DFT results

PtSr2Ge (space group R3m, no. 160) by MACE-MPA-0 (machine-learned potential) -> single-crystal elastic constant C44 6.12 GPa, Poisson's ratio from the Hill-averaged bulk and shear moduli 0.310
SnSi5 (space group P3m1) by GFN1-xTB (tight binding) -> single-crystal elastic constant C44 25.71 GPa, Poisson's ratio from the Hill-averaged bulk and shear moduli 0.305, calculated Vickers hardness (empirical relation) 4.923 GPa, polycrystalline P-wave velocity 6.173 km/s, transverse wave speed c_T in a polycrystalline solid 3.271 km/s, elastic-constant Debye temperature T_D 379.8 K
VHfAl2N4 (space group R3m, no. 160) by SevenNet-l3i5 (machine-learned potential) -> single-crystal elastic constant C44 116.0 GPa, Poisson's ratio from the Hill-averaged bulk and shear moduli 0.352, polycrystalline P-wave velocity 7.691 km/s, transverse wave speed c_T in a polycrystalline solid 3.671 km/s, elastic-constant Debye temperature T_D 579.2 K
Co4ZnIn3 (space group P4/mmm) by PET-OMat-S (machine-learned potential) -> single-crystal elastic constant C44 81.80 GPa, Poisson's ratio from the Hill-averaged bulk and shear moduli 0.312, polycrystalline P-wave velocity 4.698 km/s, transverse wave speed c_T in a polycrystalline solid 2.454 km/s, elastic-constant Debye temperature T_D 336.1 K